formula; space group; case; method; remark; result
hydroxylated α-Al₂O₃(0001), with 5.1 terminal OH and 5.1 bridging OH per nm²; -; reaction O-H* + MgCp2 → O-Mg(C5H5)* + CpH (first ligand exchange), simulation cell of area 1.37 nm²; HSE06-D3(BJ)//r2SCAN+rVV10; "not checked against measurements; a ligand has slipped in that state; includes a rearrangement of the surface; other bonds change too"; E_ads before reaction (negative = bound) -1.61 eV
Si₂=N• dangling bond with added F near the polar-face Si₃N₄/Al₀.₂₅Ga₀.₇₅N interface; -; a-Si₃N₄/Al₀.₂₅Ga₀.₇₅N(0001̄) N-face, interface 2, 1.8 Å into the a-Si₃N₄; HSE06; "one site in one model; this method missed its lab check"; isotropic N-14 hyperfine coupling constant of the atom with the largest spin density, charge state +1 36.3 MHz
CH₃* → CH₂* + H* on CH₃-precovered Mo(321) (7.2 CH₃/nm²); -; A = 1.11 nm²; harmonic transition-state theory on RPBE//rev-vdW-DF2; the search may have missed a lower arrangement of the layer; "log10 of the forward rate coefficient in s⁻¹ at 200 °C 9.5; log10 of the forward rate coefficient in s⁻¹ at 300 °C 10.1; log10 of the forward rate coefficient in s⁻¹ at 400 °C 10.5; log10 of the backward rate constant in site⁻¹ s⁻¹ at 300 °C and unit coverages 4.9"
amorphous Ga-Zn-O with Ga:Zn = 2:1; -; "O atom (bonded to 2 Ga and 1 Zn; 3.46 Å from the defect) at an O vacancy holding one H (charge -1; as H on metal; the missing O was bonded to 2 Ga and 1 Zn; nearest metals Ga at 1.4 Å, Zn at 1.8 Å, Ga at 2.2 Å, Ga at 3.1 Å and Ga at 3.2 Å)"; LAK on r2SCAN geometries; "such values missed their lab check; a learned potential made the glass; metals trap two of the electrons"; NQCC C_Q for ¹⁷O 4.57 MHz
monoclinic HfO₂; -; defect pair of titanium incorporated on the hafnium sublattice and an oxygen self-interstitial, charge +1, spin 1/2, about C1 symmetry, nucleus: Hf with 8 O at 2.08 to 2.35 Å, 2.17 Å from the atom with the most spin; PBEsol on HSE06 geometries; the isotropic part lacks core polarization; "A_iso(¹⁷⁷Hf) -12.6 MHz; dipolar ¹⁷⁷Hf hyperfine coupling constant T (A∥ = a_iso + 2T) -0.29 MHz"
Ge vacancy near the relaxed Si₀.₂₅Ge₀.₇₅(001)/SiO₂ interface; -; 3.3 Å into the Si₀.₂₅Ge₀.₇₅ from interface 2, site bonded to 3 Ge + 1 Si, EF at the Si₀.₂₅Ge₀.₇₅ VBM, vs. Ge; HSE06; "one site in one model; not checked against measurements"; "formation energy, charge state +1 3.60 eV; formation energy, charge state -3 5.25 eV"
bare (101̄0) surface of AlN; -; ordered monolayer of the phosphonic acid C12H11O3P (R-PO(OH)2 → RPO3H* + H*, R = biphenyl-4-yl, H* on a surface anion), molecules packed at 2.59 per nm², 2 to a cell; optB88-vdW on rev-vdW-DF2 geometries; "this kind of calculation missed its lab check; such changes were mostly too negative; protons moved, so the layer isn't quite the equation's product"; ΔΦ (vacuum level shift, no band bending) 1.45 eV
cubic Y2O3; Ia-3; Sc on Y's site, charge 0, on the Y site with 6 O at 2.28 Å; r²SCAN; -; "⟨q_Bader⟩ over 6 O atoms at 2.2 Å from the defect centre -1.45 e; ⟨q_Bader⟩ over 6 Y atoms at 3.5 Å from the defect centre 2.20 e; ⟨q_Bader⟩ over 3 Y atoms at 4.0 Å from the defect centre 2.20 e; ⟨q_Bader⟩ over 6 O atoms at 4.3 Å from the defect centre -1.47 e"
β-Si₃N₄ (0001) facet functionalized with OH at 6.0/nm² and NH at 6.0/nm²; -; "Hf atom (in C11H24HfN3; bonded to 3 N and 5 C, and to O of the surface) of reacted HfCp(NMe2)3 (turned into C11H24HfN3 (with H from the slab, on O)), at a coverage of 0.67/nm²"; r2SCAN on r2SCAN+rVV10 geometries; "the surface is metastable, as it has a lower form; other products may be lower"; "Bader charge on Hf in the ground state 2.37 e; Hf Bader charge (core-hole state, incl. hole charge) 2.34 e; screening electrons gained by the adsorbate with the core hole (Bader count, which overstates charge transfer) 0.14"
wurtzite GaN; P63mc; Mg on Ga's site next to interstitial F, charge 0, Cs symmetry, local vibrational mode: the 6th highest of 6, in a phonon gap; r²SCAN; -; "mode kinetic energy fraction on the defect Mg 0.40; fraction of the mode's kinetic energy on a nearby Ga atom (larger contribution of 2 such atoms) 0.09; modal KE fraction (nearby Ga, lower value of 2) 0.07; fractional contribution to the kinetic energy of the mode from one nitrogen atom located 2.02 Å from the defect magnesium 0.04; mode KE fraction on one Ga (2.70 Å from defect Mg) 0.04; fractional contribution to the kinetic energy of the mode from one nitrogen atom located 1.98 Å from the defect magnesium 0.02"
O abstraction from HCOOH* forming CHOH* and O* on Rh(111) functionalized with 1.3 acac per nm²; -; 1.57 nm² cell, acac: acetylacetonate; r2SCAN+rVV10//rev-vdW-DF2; "not checked against measurements; the slab's lower magnetic state isn't used"; ΔE_rxn (species adsorbed separately) -0.06 eV
diffusion of the Al self-interstitial along the coincidence interface of Al3Sc(111) with N-terminated wurtzite AlN(000-1); -; matched at 4:13 surface cells, rotated by 13.9°, AlN strained by 3.2% and 3.2%; RPBE; "the same calculation in r2SCAN missed its lab check; an idealized interface"; "migration barrier along [101̄] 1.31 eV; migration barrier along [1̄21̄] 1.31 eV; excess migration barrier over bulk for the easiest direction 1.26 eV; migration barrier in the easiest direction minus the bulk's, plus the segregation energy -1.41 eV"
c-BN:O (F-43m) with O_N on 1.56% of N sites, 1.3×10²¹ cm⁻³; -; periodically repeated neutral dopants, lattice constants fixed at the undoped r2SCAN values, no SOC; TASK on r2SCAN geometries; "the same calculation in HSE06 missed its lab check; the mass is rough, as the band is strongly mixed"; "optical effective mass of the conduction electrons 0.404 m_e; ωp (unscreened) 2.13 eV"
F migration toward the Al/Ru-terminated (110) face of RuAl from just beneath it; -; 4 F adatoms per cell (5.3 nm⁻²), the most weakly bound one resurfacing from its preferred site at most 2.15 Å deep to its preferred surface site while the rest remain adsorbed; RPBE + harmonic transition-state theory on rescaled rev-vdW-DF2 geometries and vibrations; "not checked against measurements; almost no barrier, so only a formal rate"; "log10 k (k in s⁻¹) at 200 °C 12.9; log10 k (k in s⁻¹) at 300 °C 12.9; log10 k (k in s⁻¹) at 400 °C 12.9"
orthorhombic P; Cmce, no. 64; A17 type, a < c < b, [100] tensile loading with all other stress components relaxed; r2SCAN+rVV10; past the first instability in r2SCAN+rVV10; "strain energy at 22.5% tensile strain 274.5 meV atom⁻¹; strain energy at 25% tensile strain 322.3 meV atom⁻¹; strain energy at 27.5% tensile strain 369.5 meV atom⁻¹; strain energy at 30% tensile strain 415.0 meV atom⁻¹"
amorphous In-Ga-Zn oxide (In:Ga:Zn = 2:1:2); -; "O atom (bonded to 3 In and 1 Zn; 3.79 Å from the defect) at interstitial H (charge +1; as a hydroxyl; nearest metals Zn at 2.4 Å, Zn at 2.4 Å, In at 2.5 Å, In at 2.6 Å and Ga at 2.7 Å)"; r²SCAN; "such values missed their lab check; a learned potential made the glass"; "NQCC C_Q for ¹⁷O 2.41 MHz; asymmetry parameter η of the electric field gradient tensor 0.47"